Computed values

When orthorhombic InAl₃Sb₂As₂ (space group #38) is calculated with hybrid DFT (HSE06), the calculated minimum direct energy gap is 0.946 eV, the hole eff. mass (directional harmonic avg.) is 0.178 m₀, the VRH shear modulus G is 34.18 GPa, the E_VRH is 86.29 GPa, the Poisson's ratio (Voigt–Reuss–Hill average) is 0.262 and the HV (empirical estimate) is 5.161 GPa.

We ran GW (G0W0 from PBEsol) on orthorhombic HfPbGe₂O₈ (space group #47) and found that its calculated minimum direct energy gap is 1.610 eV.

We ran HSE06+D3 on rhombohedral PtN₂O₂ (space group #166) (biaxially strained by +1.5% in the (0001) plane) and found that its calculated minimum direct energy gap is 3.872 eV, its total energy per atom referenced to zero strain is 4.876 meV per atom and its average in-plane stress (tensile positive) is 4.021 GPa.

When chalcostibite copper antimony disulphide (under uniaxial strain of -1.6% in the [010] direction) is calculated with RS-DDH, the calculated minimum direct energy gap is 1.623 eV. In experiments on unstrained CuSbS2 (Pnma), the smallest direct gap is 1.6 eV (300 K, optical absorption).